Task: estimate the GGA-PBEsol result for a Cd-on-In substitution (Cd_In) (site 3 of 5) in Au4In5Sn3 (Cm) (site fraction 1/15).
Answer: substitution energy E_sub 0.00 eV

Task: estimate the GGA-PBEsol result for a Zn-on-Cu substitution (Zn_Cu) in NiCuAl2 (Fm-3m) (site fraction 1/8).
Answer: substitution energy E_sub 0.89 eV

Task: estimate the r2SCAN meta-GGA result for a Si-on-In substitution (Si_In) in CaZnIn (Pnma) (site fraction 1/8).
Answer: substitution energy E_sub 0.23 eV

Task: estimate the PET-OMat-S (machine-learned potential) result for a S-on-Cl substitution (S_Cl) in PbFCl-type gadolinium oxychloride (site fraction 1/8).
Answer: substitution energy E_sub 2.62 eV

Q: What does r2SCAN+SOC give for an I-on-Te substitution (I_Te) in Pt2Te (P63/mmc) (site fraction 1/8)?
A: The substitution energy E_sub is 1.29 eV.

Q: What does HSE06 hybrid DFT give for a Sn-on-P substitution (Sn_P) (next to 3 Al and 1 Ga) in Ga2AlPSb2 (P1) (site fraction 1/6) (remark: doubtful: it includes the strain energy of another functional's geometry)?
A: The substitution energy E_sub is 1.73 eV.

Task: estimate the GGA-PBEsol result for Cd substituting for Cu in Cu2MnGeS4 (I-42m) (1 in 8).
Answer: substitution energy E_sub 0.18 eV

Q: What does r2SCAN meta-GGA give for a Ge-on-Al substitution (Ge_Al) (site 2 of 2) in ordered CoGa0.25Al0.75 (Pmmm) (site fraction 1/12)?
A: The substitution energy E_sub is 1.28 eV.

Q: What does vdW-DF-cx give for a Ni-on-Zn substitution (Ni_Zn) (site 5 of 5) in ordered Cd0.375Zn0.625O (P3m1) (site fraction 1/15) (remark: doubtful: it includes the strain energy of another functional's geometry)?
A: The substitution energy E_sub is 2.44 eV.

Q: What does HSE06 hybrid DFT give for a Sb-on-Bi substitution (Sb_Bi) (site 3 of 3) in Bi3InS6 (Cm) (site fraction 1/9) (remark: doubtful: it includes the strain energy of another functional's geometry)?
A: The substitution energy E_sub is 0.30 eV.

Task: estimate the r2SCAN meta-GGA result for a Hg-on-Cd substitution (Hg_Cd) (site 1 of 4) in Mg3Cd4Se2Te5 (P1) (site fraction 1/8).
Answer: substitution energy E_sub 0.79 eV

Q: What does HSE06 hybrid DFT give for Se substituting for As (site 2 of 3) in In5AlN3As3 (Cm) (1 in 9)?
A: The substitution energy E_sub is -0.53 eV.

Task: estimate the MACE-MPA-0 (machine-learned potential) result for Ge substituting for Zn in Ba2ZnO3 (C2/c) (1 in 4).
Answer: substitution energy E_sub 0.59 eV

Q: What does r2SCAN+SOC give for a Ca-on-Pt substitution (Ca_Pt) in 1T-platinum ditelluride (site fraction 1/18) (remark: doubtful: it includes the strain energy of another functional's geometry)?
A: The substitution energy E_sub is -1.37 eV.

Q: What does SevenNet-0 (machine-learned potential) give for an Ir-on-Ni substitution (Ir_Ni) in rhombohedral nickel carbide (site fraction 1/24)?
A: The substitution energy E_sub is 0.49 eV.

Q: What does HSE06 hybrid DFT give for a Hf-on-Y substitution (Hf_Y) in YNi5B2 (Immm) (site fraction 1/4)?
A: The substitution energy E_sub is 0.17 eV.